Compound	Space group	System	Method	Remark	Density of states within about 0.2 eV of the Fermi level [states/eV per atom]
MgLiBi	F-43m	(110) facet, 11.4 Å film	DFT (r2SCAN)	doubtful	0.057
CsCl-type AgY	-	(110) facet, 10.1 Å film	DFT (r2SCAN)	-	0.825